DFT results

[B3LYP-D4/C-PCM] the second transition state in the aqueous cleavage of the Ge-Ge bond of GeH-Ge at a corner of a ten-atom cage cut from germanium and capped with H, as on a (111) face (a cluster model of germanium) by HF, 3 further explicit waters, etchant at 1 mol/L, dissociative path; at this point: Ge-F forms: r(Ge–Ge_leaving) = 3.411 Å, magnitude of the imaginary frequency ν‡ = 145 cm^-1, germanium–fluorine separation along the forming bond = 2.315 Å, forming bond–leaving group bond angle = 68 deg
[B3LYP-D4/C-PCM] the intermediate in the aqueous cleavage of the Ge-Ge bond of GeH(OH)2-GeH3 (a cluster model of germanium) by acid hydrolysis with H3O⁺, 3 further explicit waters, etchant at 1 mol/L, direct path with no adduct; at this point: with the bond broken and a new group on the center: r(Ge–Ge_leaving) = 4.283 Å
[B3LYP-D4/C-PCM] second transition state in the aqueous cleavage of the Ge-Ge bond of GeH3-GeH3 (a cluster model of germanium) by water (helped by NH3), 3 further explicit waters, etchant at 1 mol/L, direct path with no adduct; at this point: H transfer: r(Ge–Ge_leaving) = 4.215 Å, magnitude of the imaginary frequency ν‡ = 1342 cm^-1
[B3LYP-D4/C-PCM] the second transition state in the aqueous cleavage of the Ge-Ge bond of Ge(GeH3)3-GeH3 (a cluster model of germanium) by water (helped by NH3), 3 further explicit waters, etchant at 1 mol/L, direct path with no adduct; at this point: H transfer: r(Ge–Ge_leaving) = 4.080 Å, magnitude of the imaginary frequency ν‡ = 1357 cm^-1
[B3LYP-D4/C-PCM] intermediate in the aqueous oxidation of the Ge-Ge bond of Ge(OH)3-GeH3 (a cluster model of germanium) by H2O2 with F⁻, 3 further explicit waters, etchant at 1 mol/L, its parts already together, multistep oxidation; at this point: adduct: r(Ge–Ge_leaving) = 2.438 Å
[B3LYP-D4/C-PCM] first transition state in the aqueous oxidation of the Ge-Ge bond of Ge(OH)3-GeH3 (a cluster model of germanium) by peracetic acid with HF, 3 further explicit waters, etchant at 1 mol/L, its parts already together, multistep oxidation; at this point: Ge-F forms: r(Ge–Ge_leaving) = 2.435 Å, magnitude of the imaginary frequency ν‡ = 77 cm^-1, germanium–fluorine separation along the forming bond = 2.795 Å, forming bond–leaving group bond angle = 89 deg
[B3LYP-D4/C-PCM] second transition state in the aqueous cleavage of the Ge-Ge bond of Ge(GeH3)(OH)F-GeH3 (a cluster model of germanium) by HF, 3 further explicit waters, etchant at 1 mol/L, associative path; at this point: Ge-Ge breaks: r(Ge–Ge_leaving) = 3.680 Å, magnitude of the imaginary frequency ν‡ = 45 cm^-1
[B3LYP-D4/C-PCM] transition state in the aqueous oxidation of the Ge-Ge bond of GeH3-GeH3 (a cluster model of germanium) by H2SO5, 3 further explicit waters, etchant at 1 mol/L, its parts already together, one-step oxidation; at this point: 2 Ge-O bonds form, Ge-Ge breaks, O-O breaks and 2 H transfers: r(Ge–Ge_leaving) = 2.602 Å, magnitude of the imaginary frequency ν‡ = 533 cm^-1, germanium–oxygen separation along the forming bond = 2.410 Å, forming bond–leaving group bond angle = 60 deg
[B3LYP-D4/C-PCM] second intermediate in the aqueous cleavage of the Ge-Ge bond of GeH(GeH3)(OH)-GeH3 (a cluster model of germanium) by F⁻ with NH4⁺, 3 further explicit waters, etchant at 1 mol/L, its parts already together, direct path with no adduct; at this point: with the bond broken and a new group on the center: r(Ge–Ge_leaving) = 4.520 Å, Ge–F bond distance (new bond) = 1.865 Å, entering group–reaction centre–leaving group bond angle = 133 deg
[B3LYP-D4/C-PCM] intermediate in the aqueous oxidation of the Ge-Ge bond of Ge(OH)3-GeH3 (a cluster model of germanium) by H2O2 with NH3, 3 further explicit waters, etchant at 1 mol/L, its parts already together, multistep oxidation; at this point: adduct: r(Ge–Ge_leaving) = 2.448 Å
[B3LYP-D4/C-PCM] intermediate in the aqueous oxidation of the Ge-Ge bond of GeH-Ge at a corner of a ten-atom cage cut from germanium and capped with H, as on a (111) face (a cluster model of germanium) by HO2⁻, 3 further explicit waters, etchant at 1 mol/L, multistep oxidation; at this point: with the bond whole: r(Ge–Ge_leaving) = 2.585 Å
[B3LYP-D4/C-PCM] first transition state in the aqueous cleavage of the Ge-Ge bond of GeH(OH)2-GeH3 (a cluster model of germanium) by water (helped by H3PO4), 3 further explicit waters, etchant at 1 mol/L, direct path with no adduct; at this point: Ge-O forms, Ge-Ge breaks and H transfer: r(Ge–Ge_leaving) = 3.337 Å, magnitude of the imaginary frequency ν‡ = 78 cm^-1, germanium–oxygen separation along the forming bond = 1.813 Å, forming bond–leaving group bond angle = 169 deg
[B3LYP-D4/C-PCM] second intermediate in the aqueous cleavage of the Ge-Ge bond of Ge(GeH3)(OH)2-GeH3 (a cluster model of germanium) by HF2⁻, 1 further explicit water, etchant at 1 mol/L, associative path; at this point: with the bond broken and a new group on the center: r(Ge–Ge_leaving) = 3.927 Å, Ge–F bond distance (new bond) = 1.786 Å, entering group–reaction centre–leaving group bond angle = 158 deg